{"compound": "interstitial O in amorphous InGaZnO4 of low density (5.24 g/cm³)", "system": "at a site where it rests at charge 0 as a peroxide ion, with O bonded to Ga at 1.89 Å, Zn at 2.11 Å, and O bonded to Ga at 1.93 Å, Zn at 2.18 Å, Fermi level at the conduction band minimum, against ½O2", "method": "DD-PBE0", "remark": "a learned potential made the glass; not checked against measurements, and a related check on crystals missed; a single hole may be bound too weakly; one site in one model; a lower form of another sort isn't counted", "E_form, charge state -1 [eV]": -0.04}
{"compound": "amorphous Ga-Zn oxide (Ga:Zn = 1:5)", "system": "O atom (bonded to 4 Zn; 2.87 Å from the defect) (the lower in coupling of 2 such) at an O vacancy holding two H (charge +2; as one H on metal and a hydroxyl; the missing O was bonded to 2 Ga and 1 Zn; nearest metals Ga at 1.4 Å, Zn at 1.9 Å, Ga at 2.3 Å, Zn at 3.6 Å and Zn at 3.6 Å)", "method": "DFT-r2SCAN", "remark": "such values missed their lab check; a learned potential made the glass; includes a lasting rearrangement of the glass; the sign means little, as η is near 1", "¹⁷O QCC (C_Q) [MHz]": -1.82, "EFG asymmetry parameter η": 1}
{"compound": "[Cu(C2H3O3)(H2O)4]+ in aqueous media", "system": "octahedral, doublet, ligand bound by 1 alcohol OH and 1 carboxyl O, protonated at coordinated alcohol O; ligand, in any protonation state: glycolate", "method": "ωB97M-V/SMD//B3LYP-D4 with no outer waters", "IAO charge on Cu [e]": 1.45, "intrinsic atomic orbital charge on the glycolate ligand [e]": -0.73, "average intrinsic atomic orbital (IAO) charge per coordinated water molecule [e]": 0.07, "maximum hydrogen IAO charge [e]": 0.442, "unpaired spin population on the Cu atom": 0.79}
{"compound": "W", "space_group": "Im-3m, No. 229", "system": "unsupported (110) film with a thickness of 2.92 nm, made, 13-layer slab at 300 K, current in the [1-1-1] direction", "method": "PBEsol on rescaled r²SCAN geometries", "remark": "not checked against measurements", "ballistic-limit G/W [G₀/nm]": 38.3, "area-normalized ballistic conductance [×10¹⁵ S/m²]": 1.02, "ballistic G/A as a fraction of the bulk value": 1.07, "σ/σ_bulk in the constant relaxation time approximation with τ = τ_bulk": 0.926}